Simulation summary

amorphous In-Ga-Zn-O (In:Ga:Zn = 4:2:3), Ga atom (bonded to 4 O; to 5 O without the defect; 2.27 Å from the defect) at an O vacancy (charge +2; the missing O was bonded to 2 In and 2 Ga; nearest metals Ga at 2.3 Å, In at 2.3 Å, Ga at 2.6 Å, In at 2.6 Å and In at 3.4 Å) / DFT (r2SCAN) (remark: such values missed their lab check; a learned potential made the glass; the sign means little, as η is near 1) / C_Q (e²qQ/h) of ⁷¹Ga: 9.7 MHz / asymmetry η_Q of the quadrupole coupling tensor: 0.94
cubic yttria, V_Y, charge +1, spin 1, on the Y site with 6 O at a mean 2.28 Å, about C1 symmetry, nucleus: O with 3 Y at 2.28 to 2.40 Å, with the most spin / DD-PBE0 on HSE06 geometries (remark: the state is in doubt) / isotropic hyperfine interaction with the oxygen-17 nucleus: -21.3 MHz / ¹⁷O anisotropic hfi parameter (A∥ − a)/2: -64.3 MHz / oxygen-17 quadrupole coupling constant (QCC): -16.6 MHz / spin-up minus spin-down electron count in the atom's Voronoi cell: 0.911 electrons
clean Si(111)-2×2 with adatoms, band of the Si-Si stretch of SiH2 bonded to two Si (mixed with the Si-Si stretch of SiH3 bonded to Si; motion of the slab's own bonds; one mode per cell) at the reacting site after the step Si2H6(g) → Si2H5* + H* (at an adatom and the nearest rest atom (bare Si and bare Si)), simulation cell of 1.5 nm² / rev-vdW-DF2 (remark: not checked against measurements; the product may have lower forms) / surface-normal component of the infrared intensity per cell: 0.0 km/mol
gaseous Fe(CO), name: carbonyliron / ωB97M-V//ωB97X-D3(BJ) (remark: a ground state's spin is unsure; the neutral has a lower form) / cation relaxation energy (E_relaxed − E_neutral geometry): -0.04 eV